Calculated properties

compound  space group  case  functional  computed band gap [eV]
HfSn2SiO6  R3  -  TM  1.93
ZrPt2Se6  C2/m  +2.4% biaxial strain in the (001) plane  evGW0@PBEsol  1.02
AlTaGe  I4mm  on the lattice of WAlGe  SCAN  0.00
GaCu3S6  Cmmm  -  PBEsol+DMFT  0.00
Mg3Cd2ZnSe6  P3m1  -  SG4  1.15
antimony(V) chloride (SbCl5)  P2_1/c  at 1 GPa  HISS  3.60
HgZnAg2Pd4  P4/mmm  -  r2SCAN+SOC  0.00
Tl4SiGeS10  P1  on the lattice of In4SiGeS10  hybrid DFT (HSE06)  1.90